Compound; Space group; System; Theory; Remark; Isotropic hyperfine interaction with the ²⁹Si nucleus [MHz]; Anisotropic part b of the silicon-29 hyperfine interaction (where A∥ = a + 2b) [MHz]
β-Si3N4; P63/m, hexagonal; Fe_i, charge -2, spin 1, about Cs symmetry, nucleus: Si with 4 N at 1.80 to 1.82 Å and 1 Fe at 2.42 Å, 2.42 Å from the atom with the most spin; DD-PBE0 on HSE06 geometries; the isotropic part lacks core polarization; 51.7; 2.79
diamond cubic Si; -; S_Si-O_i, charge +1, spin 1/2, about C1 symmetry, nucleus: Si with 4 Si at 2.35 to 2.36 Å, 3.64 Å from the atom with the most spin; DD-PBE0 on HSE06 geometries; the isotropic part lacks core polarization; -30.9; -2.49
4H-SiC; P63mc, hexagonal; H_i, 4H polytype, charge 0, spin 1/2, about C3v symmetry, nucleus: Si with 4 C at 1.88 to 1.89 Å, 3.95 Å from the atom with the most spin, mean of 3 alike; HSE06; "this charge is never the stable one; the isotropic part lacks core polarization"; -29.4; -3.42
α-quartz SiO2; -; v_O, charge +1, spin 1/2, about C1 symmetry, nucleus: Si with 3 O at 1.62 Å, with the most spin; HSE06; "this charge is never the stable one; the isotropic part lacks core polarization"; -1170; -57.8